[r²SCAN] GaInSb₂ [R3m, #160]: lattice parameter a = 4.489 Å, unit-cell parameter c = 88.21 Å, mass density = 5.542 g/cm³, mean NN distance = 2.717 Å
[r2SCAN+D3(BJ)] Re₂W₂S₅Te₃ [P3m1, #156], (0001)-plane biaxial strain: +1%: lattice parameter a = 3.267 Å, unit-cell parameter c = 26.29 Å, mass density = 8.767 g/cm³, mean NN distance = 2.513 Å, minimum distance from Te to its nearest neighbors = 2.700 Å, largest Te–ligand distance in the first coordination shell = 2.773 Å
[r2SCAN+D3(BJ)] Mo₂S₂SeTe [P3m1, #156], (0001)-plane biaxial strain: -3%: lattice parameter a = 3.190 Å, unit-cell parameter c = 13.04 Å, mass density = 6.683 g/cm³, mean NN distance = 2.462 Å, minimum distance from Te to its nearest neighbors = 2.693 Å, largest Te–ligand distance in the first coordination shell = 2.693 Å
[GGA-PBEsol] GaAlV₆ [P4̄m2, #115], (001)-plane biaxial strain: -1%: lattice parameter a = 4.723 Å, unit-cell parameter c = 9.549 Å, mass density = 6.275 g/cm³, mean NN distance = 2.414 Å, minimum distance from V to its nearest neighbors = 2.310 Å, largest V–ligand distance in the first coordination shell = 2.953 Å
[r²SCAN] Cu₅AgRu₂ [P3m1, #156], -3% uniaxial strain parallel to [0001]: lattice parameter a = 2.652 Å, unit-cell parameter c = 16.77 Å, mass density = 10.21 g/cm³, mean NN distance = 2.533 Å, minimum distance from Ru to its nearest neighbors = 2.586 Å, largest Ru–ligand distance in the first coordination shell = 2.857 Å
[r²SCAN] PtCoRuNb [Pmmm, #47], (001)-plane biaxial strain: +3%: lattice parameter a = 3.854 Å, lattice parameter b = 3.885 Å, unit-cell parameter c = 3.858 Å, mass density = 12.88 g/cm³, mean NN distance = 2.727 Å, minimum distance from Nb to its nearest neighbors = 2.727 Å
[GGA-PBEsol] Pd₂Pt₃Co₂ [C2/m, #12], treated as non-magnetic: lattice parameter a = 8.375 Å, lattice parameter b = 3.794 Å, unit-cell parameter c = 6.051 Å, mass density = 16.02 g/cm³, mean NN distance = 2.584 Å
[r²SCAN] Sn₂NiCu₄Ag [Pmm2, #25], -3% uniaxial strain parallel to [010]: lattice parameter a = 4.371 Å, lattice parameter b = 5.437 Å, unit-cell parameter c = 4.865 Å, mass density = 9.453 g/cm³, mean NN distance = 2.591 Å, minimum distance from Ag to its nearest neighbors = 2.671 Å